Task: estimate the PET-OMat-S (machine-learned potential) result for SrCaSc₄O₈ (space group F4̄3m) (remark: without LO-TO splitting).
Answer: highest-frequency Γ mode without LO–TO splitting 621 cm⁻¹

Q: What does EAM (force field) give for Pd₂Ag₂Al (space group I4/mmm) ([100], [001] shear strain component = +4.5%) (remark: without LO-TO splitting)?
A: The highest-frequency Γ mode without LO–TO splitting is 287 cm⁻¹.

Task: estimate the hybrid DFT (HSE06) result for Ti₃Fe₂Zn (space group P4/mmm) (5 GPa) (remark: without LO-TO splitting).
Answer: highest-frequency Γ mode without LO–TO splitting 381 cm⁻¹

Q: What does HISS give for 4H-Ag (space group P6₃/mmc) (uniaxially strained by +1.2% along [112̄0]) (remark: without LO-TO splitting)?
A: The highest-frequency Γ mode without LO–TO splitting is 152 cm⁻¹.

Task: estimate the hybrid DFT (HSE06) result for Zn4Sn3GeN8 (space group P1) (remark: without LO-TO splitting).
Answer: highest-frequency Γ mode without LO–TO splitting 729 cm⁻¹

Task: estimate the DFT (PBEsol) result for SrSbAsO₆ (space group P312) (remark: without LO-TO splitting).
Answer: highest-frequency Γ mode without LO–TO splitting 680 cm⁻¹

Q: What does rVV10 give for VPtS₃Te (space group P3m1) (using the SnPtS₃Te cell parameters) (remark: without LO-TO splitting)?
A: The highest-frequency Γ mode without LO–TO splitting is 301 cm⁻¹.

Task: estimate the EAM (force field) result for ZrTiAg (space group I4mm) (ε = +2% along [100], all other strain components zero) (remark: without LO-TO splitting).
Answer: highest-frequency Γ mode without LO–TO splitting 214 cm⁻¹